First-principles data

compound	case	functional	d(Si–Si) at the TS (bond formed) [angstrom]	d(H–Si) at the TS (bond formed) [angstrom]	TS bond length of the Si–H bond that is cleaved [angstrom]	lower bound on ν‡ (imaginary mode, absolute value) [cm-1]
otherwise H-covered Si(001)-2×1 with rebonded SB steps	reaction Si3H8(g) → SiH(SiH3)2* + H* (dissociative adsorption) at the two atoms of the upper terrace's last dimer (bare Si and bare Si), 4.73 nm² cell	r2SCAN+rVV10	2.94	1.62	1.70	95